Computed values

Formula	Space group	Case	Theory	Result
Cr3GeC	Cmcm	Si on the Ge site (Si_Ge), on 1 of 6 sublattice sites	DFT (PBEsol)	DOS within ~0.4 eV of E_F 1.010 states/eV per atom; spin polarization ratio near the Fermi energy 4.01 %; highest spin moment of any atom 0.625 Bohr magnetons
Hf4C2SbTe	P-6m2	-	r2SCAN+SOC	DOS within ~0.4 eV of E_F 0.308 states/eV per atom
Nb2B	Pnnm	-	SG4	DOS within ~0.4 eV of E_F 0.755 states/eV per atom
Hf4RuRh	P4/mmm	-	r2SCAN meta-GGA	DOS within ~0.4 eV of E_F 0.820 states/eV per atom